{"formula": "Sn₃O₄", "sg": "P2₁/c, #14", "case": "(100)-plane biaxial strain: +1.5%", "xc": "rev-vdW-DF2", "mean atomic volume [Å3/atom]": 17.1}
{"formula": "BaScSiF", "sg": "P4/nmm", "xc": "PET-MAD-S 1.6 (machine-learned potential)", "remark": "without LO-TO splitting", "top zone-centre optical mode [cm⁻¹]": 304}
{"formula": "YAl2N3", "sg": "Amm2", "xc": "PET-OMAD-S (machine-learned potential)", "heat of formation [eV/atom]": -1.23}
{"formula": "Pb3H4Br2", "sg": "P-3m1", "xc": "r2SCAN", "hole conductivity effective mass (directional harmonic mean) [m_e]": 0.460, "VRH shear modulus G [GPa]": 8.51, "VRH Young's modulus [GPa]": 22.06, "C11 [GPa]": 43.06, "C12 [GPa]": 17.59}
{"formula": "BaNiGe₂", "sg": "Cmcm, #63", "case": "in the CaNiGe₂ lattice", "xc": "MACE-MPA-0 (machine-learned potential)", "VRH shear modulus G [GPa]": 51.06, "VRH Young's modulus [GPa]": 135.4, "Poisson's ratio ν_H in the Hill approximation": 0.326, "longitudinal acoustic velocity (polycrystalline average) [km/s]": 5.124, "shear sound speed (polycrystalline) [km/s]": 2.602, "elastic Debye temperature θ_D [K]": 326.6}
{"formula": "Mo₃TaSe₄Te₄", "sg": "Pm, #6", "xc": "rev-vdW-DF2", "near-Fermi-level density of states (DOS, window half-width ≈ 0.4 eV) [states/eV per atom]": 0.396}
{"formula": "CuAgAsO3", "sg": "Pc", "xc": "HSE06", "mean atomic volume [Å3/atom]": 13.6}
{"formula": "Nb₃VCrN₅", "sg": "R3m, #160", "xc": "PBEsol", "heat of formation [eV/atom]": -1.02}
{"formula": "NbV₂Ge₆", "sg": "C222, #21", "case": "-2.25% equibiaxial strain in (010), other strain components zero", "xc": "PBEsol", "near-Fermi-level density of states (DOS, window half-width ≈ 0.2 eV) [states/eV per atom]": 0.533, "E_strain [meV atom⁻¹]": 20.77, "mean in-plane stress (negative in compression) [GPa]": -10.40}
{"formula": "MgGeZnSe₃", "sg": "P3m1, #156", "xc": "PBEsol", "mean atomic volume [Å3/atom]": 20.1}
{"formula": "Ti₄MoGa", "sg": "P4/mcc, #124", "xc": "LDA", "near-Fermi-level density of states (DOS, window half-width ≈ 0.4 eV) [states/eV per atom]": 1.280}
{"formula": "Co₂PtAl₃", "sg": "P3m1, #156", "xc": "EAM (force field)", "remark": "doubtful: it relaxed to a cell whose proportions differ from the given one's by over 8%; without LO-TO splitting", "top zone-centre optical mode [cm⁻¹]": 299}